Cd3Hg3TeS3Se2 in Cm by GGA-PBEsol → ΔHf -0.37 eV atom⁻¹
ordered Si0.5Sn0.5 in P-3m1 by evGW@r2SCAN (remark: doubtful) → calculated minimum vertical band gap 0.853 eV
RuCo2Ni in Cm, (010)-plane biaxial strain: +3% by PET-OMat-S (machine-learned potential) → cell volume per atom 12.1 Å³ per atom
Ti3Mo5 in Im-3m, same cell size and shape as V3Mo5 by r²SCAN → average nearest-neighbor distance 2.674 angstrom, mean Ti-site bond distance (CN = 8) 2.674 angstrom
Sn2MgO3 in Pmn2_1, (001)-plane biaxial strain: +2% by r²SCAN (remark: doubtful) → n at 589 nm 2.911
Zr6CO2 in P-31m, same cell size and shape as Ti6CO2 by HISS → N(E) within ~0.2 eV of EF 0.549 states/eV per atom
Pd3Ag2Bi in Cmmm by HSE (remark: doubtful: it includes the strain energy of another functional's geometry) → ΔHf -0.27 eV atom⁻¹
VNi2Al in Fm-3m by HSE12s → calculated electronic band gap 0.00 eV [lab value: band gap 0 eV (Heusler, a metal, no gap)]
In4NSb3 in Pmm2 by PBEsol+D3(BJ) → calculated electronic band gap 0.00 eV
RhSnTe in P21/c by PET-OMat-S (machine-learned potential) → arithmetic mean of the Voigt and Reuss shear moduli 45.49 GPa, polycrystalline Young's modulus (Hill) 117.0 GPa, Poisson's ratio (Hill) 0.285, longitudinal sound speed in the polycrystalline material 4.251 km/s, shear sound speed (polycrystalline) 2.330 km/s, elastic-constant Debye temperature TD 271.7 K
HfSn3S6Se2 in P3m1, +3% (10-10) biaxial strain, out-of-plane dimension fixed by rev-vdW-DF2 → elastic strain energy 9.907 meV per atom, average in-plane stress (tensile positive) 2.171 GPa
Al2SSe2 in I4_1md, at p = 2 GPa by AM05 → me* 0.44 m_0
C12H36Br2P4Tc in I-42m by rVV10 → N(E) within ~0.4 eV of EF 0.056 states/eV per atom, spin polarization around the Fermi energy -83.76 %, maximum site-projected spin moment 0.699 Bohr magnetons
Pd2FeCo in Imm2, same cell size and shape as Mn2FeCo by HSE03 → N(E) within ~0.2 eV of EF 0.387 states/eV per atom, spin polarization around the Fermi energy -54.98 %, maximum site-projected spin moment 3.249 Bohr magnetons
Zr2Ni12Si7 in P-3 by HSE → calculated electronic band gap 0.00 eV
Cr8N in P42/mnm by PET-OMat-S (machine-learned potential) (remark: without LO-TO splitting) → highest Γ-point phonon frequency 712 1/cm
FeNi3 in P4/mmm by PBEsol+DMFT (remark: not the ground state) → largest persistent d-electron local moment in the paramagnet 2.514 Bohr magnetons, maximum short-time (τ = 0) d-shell moment 2.740 Bohr magnetons
Y2In4O9 in Cm, +1% biaxial strain in the (001) plane by HSE → calculated electronic band gap 2.93 eV
Fe4ZnGa3 in R-3m, -2.4% axial strain in the [1-100] direction by GGA-PBEsol → cell volume per atom 11.6 Å³ per atom
ZrVCu2Pb4 in P4mm by SOGGA → ΔHf 0.18 eV atom⁻¹
MnNi2In3 in P4/mmm, at p = 1.5 GPa by HSE → cell volume per atom 16.4 Å³ per atom
ordered GeSe0.25Te0.75 in Pm, +1.6% axial strain in the [100] direction by r²SCAN (remark: doubtful: the gap is so narrow that the bands may be inverted) → me* 0.31 m_0
PtPdCuGa in P4mm by PET-OMAD-S (machine-learned potential) → ΔHf -0.44 eV atom⁻¹
BaIrRhO6 in P-31m by SOGGA → ΔHf -1.28 eV atom⁻¹
fergusonite lutetium niobate, +1% axial strain in the [010] direction by r²SCAN → cell volume per atom 11.9 Å³ per atom
Rh2In2Sn in P-3m1 by HISS → N(E) within ~0.2 eV of EF 0.305 states/eV per atom, arithmetic mean of the Voigt and Reuss shear moduli 60.49 GPa, polycrystalline Young's modulus (Hill) 159.5 GPa, elastic stiffness c11 223.9 GPa, elastic stiffness c12 112.4 GPa, elastic stiffness c13 101.5 GPa
YInOTe2 in P4/nmm by GGA-PBEsol → lowest q = 0 optical phonon frequency ν_opt (minus sign if imaginary) 24.72 1/cm
CsKMoBr6 in F-43m by PET-OMat-S (machine-learned potential) → longitudinal sound speed in the polycrystalline material 1.826 km/s, shear sound speed (polycrystalline) 0.857 km/s, elastic-constant Debye temperature TD 87.26 K
Tl2Co2Ga2O9 in Pbam by PBE+U → magnetization M 0.01 μ_B/atom
Co2TiSi2 in I4/mmm by MS1 → N(E) within ~0.2 eV of EF 0.458 states/eV per atom
Al5N3Sb2 in I4/mmm by SOGGA (remark: doubtful: it relaxed to a cell whose proportions differ from the given one's by over 8%) → N(E) within ~0.2 eV of EF 0.371 states/eV per atom
TaMnPt2 in I4/mmm by GGA-PBEsol → magnetization M 0.67 μ_B/atom